formula; space group; theory; K_0 [GPa]
Hf1 Ir6 Sc4 Ti3; Cm, monoclinic; PET-MAD-S 1.6 (machine-learned potential); 141
Hf1 N4 O2 Zr3; Amm2, orthorhombic; MACE-MPA-0 (machine-learned potential); 131
Co2 Si3 V1; R3m, rhombohedral; PET-OMat-S (machine-learned potential); 169
Ca6 Ge3 Si1 Sr2; Pm, monoclinic; PET-OMat-S+D3(BJ) (machine-learned potential); 37
Sc2HfIr3; P4/mmm; PBEsol; 184
Co8 Ga4 Nb3 Ta1; Pm-3m, cubic; MACE-MPA-0 (machine-learned potential); 213
Ag1 Co4 Cu1 Sn8; C2/m, monoclinic; MACE-MPA-0 (machine-learned potential); 86
Sr2BeP2; Cmc21; PBEsol; 49
Cu4 Ge1; I4/m, tetragonal; PBEsol; 153
C1 Mo1 Nb1 Ru1; P-6m2, hexagonal; PBEsol; 277
BaIr2In5; Immm; PBEsol; 68
Y4CBiSb; Cmcm; MACE-MPA-0 (machine-learned potential); 62
O4 Sc1 Ta1; P2₁, monoclinic; MACE-MPA-0 (machine-learned potential); 203
Al3 Nb2 Pt1; P6₃/mmc, hexagonal; PET-MAD-S 1.6 (machine-learned potential); 167
Cu1 Ga1 Se1 Te1; I2₁2₁2₁, orthorhombic; PBEsol; 63
Co1 Ir1 Ta1; P6₃/mmc, hexagonal; PBEsol; 303